{"formula": "rhombohedral Mg₃Zn₂O₅", "sg": "R3̄m", "case": "N_O (site 3 of 3), site fraction 1/20", "xc": "PBE0", "computed largest eigenvalue gap in the neighborhood of the Fermi level [eV]": 3.072, "computed ε(lowest unoccupied) − ε(highest occupied) [eV]": 0.000, "net μ_spin per cell [μB]": 1, "largest atomic spin magnetic moment [μB]": 0.547}
{"formula": "tetragonal selenium monosulfide", "sg": "P4/mmm", "xc": "DFT-PBEsol", "N(E) within ~0.4 eV of EF [states/eV per atom]": 0.498}
{"formula": "(1 1 0) aluminium arsenide surface", "case": "8.1 Å thick film", "xc": "PET-OMAD-S (machine-learned potential)", "surface energy [J/m²]": 0.77}
{"formula": "hexagonal bismuth tellurium iodide", "sg": "P6₃mc", "xc": "PET-OMat-S+D3(BJ) (machine-learned potential)", "atomic volume [A^3/atom]": 37.3}
{"formula": "zinc-blende CdS", "sg": "F-43m", "case": "(110) surface, 18.7 Å film", "expt.": "bulk CdS (cubic, F-43m): band gap = 2.41 eV", "xc": "RPBE", "computed minimum direct band gap [eV]": 1.465}
{"formula": "rhombohedral LiF₂H", "sg": "R3̄m", "case": "Cd_Li, site fraction 1/16", "xc": "DFT-PBE", "cell parameter a [Å]": 3.120, "c-axis length [Å]": 13.32, "⟨d⟩ from the doped site to its 6 NNs [Å]": 2.492, "volume change per atom [%]": 5.716}
{"formula": "(0 1 0) orthorhombic hafnium titanate surface", "sg": "P2₁2₁2", "case": "10.1 Å thick film", "xc": "DFT-PBEsol", "average nearest-neighbor distance [Å]": 1.896, "film thickness t from the outermost nuclear positions [Å]": 9.302, "shortest interatomic distance [Å]": 1.800}
{"formula": "(1 0 0) monoclinic CoAsP surface", "sg": "P2₁", "case": "5.2 Å thick film", "xc": "DFT-PBEsol", "work function [eV]": 4.78}
{"formula": "trigonal InAl₂N₃", "sg": "P3m1", "case": "v_In⁰ (site 1 of 2), 36-atom supercell, referenced to the pure elements", "xc": "DFT-PBE", "remark": "doubtful: it includes the strain energy of another functional's geometry", "defect formation energy [eV]": 4.83}
{"formula": "D023 hafnium trialuminide", "xc": "DFT-r2SCAN", "atomic volume [A^3/atom]": 16.8}
{"formula": "(1 1 0) chalcopyrite-type LiPN₂ surface", "case": "9.7 Å thick film", "xc": "PBE+D3(BJ)", "computed minimum direct band gap [eV]": 3.067}
{"formula": "famatinite (Cu₃SbS₄)", "xc": "DFT-PBE", "N(E) within ~0.4 eV of EF [states/eV per atom]": 0.371}
{"formula": "trigonal MgHgSe₂", "sg": "P3m1", "case": "Sb_Se (next to 1 Hg and 3 Mg), x_Sb = 5.56%", "xc": "AM05", "remark": "doubtful: the moment doesn't fit the electron count, so bands are partly filled on this k-mesh", "net μ_spin per cell [μB]": 0.756, "largest atomic spin magnetic moment [μB]": 0.333}
{"formula": "(112̄0) trigonal Al₂BAs₃ surface", "sg": "P3m1", "case": "5.8 Å thick film", "xc": "DFT-HSE06", "remark": "doubtful: the step to a band edge, which was taken from another method's bands, may not hold here", "computed band gap [eV]": 0.75}
{"formula": "(1 1 0) rock-salt lead monoselenide surface", "sg": "Fm3̄m", "case": "6.4 Å thick film", "xc": "DFT-r2SCAN", "remark": "doubtful: it includes the strain energy of another functional's geometry", "surface energy [J/m²]": 0.57}
{"formula": "monoclinic GaAlS₃", "sg": "C2/m", "xc": "PW91", "remark": "doubtful: it includes the strain energy of another functional's geometry", "formation enthalpy [eV per atom]": -0.80}